Simulation summary

We ran a photodiode's simulation (drift-diffusion, with HSE06's gap and carriers and r2SCAN+rVV10's spectrum) on RhIrSe3 [R-3] (wavelength: 850, thickness: 800, diameter: 10, bias: 2.8, gap: HSE06, bands: hse06) and found that its photodiode 3 dB bandwidth is 46.24 GHz, its photodiode quantum efficiency (QE) at 850 nm is 100 %, its bandwidth-efficiency product (BEP) is 46.24 GHz and its saturation current density J_sat is 15809.8 A/cm².
When monoclinic La2(SeO3)3 (lanthanum(III) selenite) [Cc, monoclinic] is calculated with HSE06 hybrid DFT, the calculated energy gap is 5.3 eV.
When tetragonal Au4BaCu9 [I4/mcm, tetragonal] is calculated with r2SCAN meta-GGA, the modulus of rigidity is 38 GPa and the Young's modulus of elasticity is 103 GPa.
When orthorhombic CuO4Pd3 [Pmna, orthorhombic] is calculated with r2SCAN+U, the volumetric mass density is 7.70 g/cm³ and the decomposition energy ΔEd (compound minus competing phases) is 2 meV/atom.
When the (10-13) surface plane of 1T'''-moly disulfide is calculated with r2SCAN+rVV10, the specific surface energy is 0.4 J m-2.
We ran r2SCAN+U on cubic Cr3CsNi2O12Rb [P213, cubic] and found that its modulus of rigidity is 37 GPa and its Young's modulus of elasticity is 91 GPa.
We ran Boltzmann equation in r2SCAN+rVV10 on orthorhombic Ga6LiSi [Cmce, orthorhombic] (temperature: 300) and found that its mean relative spectral width of the phonon modes at 300 K from Boltzmann transport theory at the r²SCAN level is 9.74 %.
We ran r2SCAN+U on triclinic MnO5SiTi [P-1, triclinic] (remark: without LO-TO splitting) and found that its ω_max(Γ) is 994 cm⁻¹.